product complex of the gas-phase abstraction TaH3Cp2 + F → TaH2Cp2 + HF, doublet
functional: PBE0-D3(BJ)//ωB97X-D3(BJ)
remark: not checked against measurements; strong spin-orbit coupling is left out
enthalpy relative to the separated reactants at 298 K: -335.3 kJ/mol

single Ni atom adsorbed on Mo(110) at a biaxial strain of −1.5%
functional: DFT-PBEsol
remark: the same calculation in r2SCAN+rVV10 missed its lab check on metal adatoms
adatom adsorption energy, E_ads = E(slab+atom) − E(slab) − E(atom): -5.213 eV

bromine-doped ZnTe (F-43m) with a dopant concentration of 2.8×10²⁰ atoms/cm³ (1.56% of the tellurium replaced), periodic array of neutral dopants, at the undoped r2SCAN+rVV10 lattice, no spin-orbit coupling
functional: TASK on r2SCAN geometries
remark: not checked against measurements
Fermi velocity relative to that of the undoped band, corrected for supercell zone folding: 0.99
unfolded spectral weight at the Fermi wave vector kF: 97 %
proportion of the band's wavefunction weight on Br sites at E = EF: 1.1 %
pre-doping band weight on the replaced atom at EF: 0.7 %

the reaction NiCl2* → NiCl* + Cl* on Ni-terminated δ-Ni2Si(100) (axes b < a < c) precovered with 5.7 I per nm², 1.05 nm² cell
functional: harmonic transition-state theory on r2SCAN+rVV10//rev-vdW-DF2
remark: the same calculation in rev-vdW-DF2 missed its lab check on clean surfaces' barriers; it may split as it lands; the barrier may be too low, as DFT didn't follow the whole path
log10 of the forward rate constant in s⁻¹ at 200 °C: 1.8
log10 of the forward rate constant in s⁻¹ at 300 °C: 3.6
log10 of the forward rate constant in s⁻¹ at 400 °C: 4.9

RuO4 adsorbed on hydroxylated monoclinic HfO2(001), with 7.6 bridging OH per nm², coverage 0.95 per nm², intact
functional: HSE06-D3//r2SCAN+rVV10
remark: not checked against measurements
binding energy to the surface (negative if bound): -0.69 eV

GaN(0001) (0.75 ML OH and 0.25 ML H2O filling the Ga top sites) + 3.8 HF adsorbed per nm², reaction HF(g) → HF(surface, split or whole), 1.05 nm² cell
functional: rev-vdW-DF2//r2SCAN+rVV10
remark: not checked against measurements; a rebuilt layer, which a real surface needn't reach; the polar slab has an unscreened field; the starting surface has a lower form
mean energy of reaction for building up this coverage from zero: -1.31 eV
mean reaction energy between 1.9 nm⁻² and this coverage: -1.21 eV

the reaction Al(N(CH3)2)(acac)* → Al(acac)* + N(CH3)2* on Al/Cu-terminated η2-CuAl(001) (axes b < c < a), acac: acetylacetonate
functional: r2SCAN+rVV10//rev-vdW-DF2
remark: this method puts whole depositions too far uphill
reaction energy E_rxn, non-interacting separate adsorbates: 0.91 eV

polar Pca2₁ ZrO2 containing Sc on 12.5% of cation sites together with compensating O-site vacancies on 3.12% of O sites, (001) film at -2% biaxial strain, one quasi-random Zr28Sc4O62 cell, single domain, axis 1 the long one and 3 along the polarization as counted from fluorite
functional: DFT-r2SCAN
remark: not checked against measurements; the polar phase is strongly distorted
piezoelectric constant e33: 1.60 C/m²
piezoelectric constant e31: 2.52 C/m²
piezoelectric constant e32: -1.91 C/m²
piezoelectric constant e15: 0.41 C/m²
piezoelectric constant e24: 1.13 C/m²

the reaction HCOOH* → HCOO* + H* on Ru(10-15) precovered with 1.2 dmpd per nm², 1.69 nm² cell, dmpd: 2,4-dimethylpentadienyl
functional: RPBE//rev-vdW-DF2
remark: the clean surface's cell may differ in width
TS energy shift, covered minus clean surface, gas-referenced: -0.08 eV

rutile GeO2 in P42/mnm, Co on Ge's site, charge -2, spin 3/2, about D2h symmetry, nucleus: Ge with 6 O at 1.81 to 1.93 Å, 3.43 Å from the atom with the most spin, mean of 4 alike
functional: r2SCAN on HSE06 geometries
CQ(⁷³Ge): 32.0 MHz
local spin population from Voronoi analysis: 0.002 electrons

bixbyite indium oxide, P_{O}, charge +2, spin 1/2, about C1 symmetry, nucleus: O with 1 P at 1.61 Å and 2 In at 2.25 to 2.26 Å, 1.61 Å from the atom with the most spin
functional: DD-PBE0 on HSE06 geometries
remark: this charge is never the stable one
isotropic part of the ¹⁷O hyperfine tensor: -10.6 MHz
¹⁷O anisotropic HFCC A_aniso (A∥ = A_iso + 2A_aniso): -18.5 MHz
quadrupolar coupling constant χ of oxygen-17: 6.30 MHz
local spin population from Voronoi analysis: 0.103 electrons

CH3CH2I* → CH2CH2I* + H* on Rh(111) already carrying 3.0 × 10¹⁴ CH2CHCH2/cm², 1.01 nm² cell
functional: rev-vdW-DF2
breaking C-H bond distance at the TS: 1.55 angstrom
ν_imag of the transition state (magnitude, slab frozen): 954 cm-1
net atomic Bader charges summed over the adsorbate in the transition state: 0.02 e
ΔE_ZPE‡ for the forward reaction: -0.14 eV

gaseous PtOCl2(CO)2
functional: ωB97M-V//ωB97X-D3(BJ)
remark: a species has a lower, rearranged form
ground-state spin multiplicity (2S+1): 3

reaction 2 Ni(acac)2(g) + 13/2 [AlH(CH3)2]2(g) → Ni2Al3(s) + 4 Al(acac)(CH3)2(g) + 6 Al(CH3)3(g) + 13/2 H2(g), acac: acetylacetonate
functional: r2SCAN+rVV10//rev-vdW-DF2
remark: this method missed its lab check, putting depositions too far uphill
electronic energy of reaction: -7.52 eV
reaction Gibbs energy at 200 °C with all gaseous species at partial pressures of 1 bar: -13.14 eV
reaction Gibbs energy at 300 °C with all gaseous species at partial pressures of 1 bar: -14.21 eV
reaction Gibbs energy at 400 °C with all gaseous species at partial pressures of 1 bar: -15.30 eV

amorphous Nb2O5, reaction Nb-O + H2 → Nb-H + H-O of one molecule with one Nb-O bond, at one 2 Å bond picked as typical, with the attacked Nb bonded to 6 O, and the leaving O to 2 Nb at an angle of 163° to the bond
functional: r2SCAN+rVV10
remark: a learned potential made the glass; reducing the cations instead may be far more favourable; rough, as the saddle's unstable mode wasn't resolved; the attacked bond doesn't fully break; a higher saddle may lie on the way
zero-point vibrational energy (ZPVE) correction to the saddle-point energy relative to the free molecule and the gas-free glass: 0.17 eV

InAlP2 in space group P-4m2 doped to 6.8×10²⁰ cm⁻³ with S on the P sublattice (3.12% of sites), ordered alloy, periodic array of neutral dopants, at the undoped r2SCAN lattice, no spin-orbit coupling
functional: LAK on r2SCAN geometries
remark: not checked against measurements
εF − εc for rigid undoped-host bands at matched electron concentration: 0.248 eV
DOS at the Fermi level in the rigid-band approximation (undoped host, same electron density): 5.2e+21 per eV per cm³